Calculated properties

Sc5MgNi4 in P4/mmm, tetragonal by r2SCAN => small-sphere absorption in water over the 400–700 nm range 21 μm²/μm³, small-sphere absorption in water over the 700–1350 nm range 9.6 μm²/μm³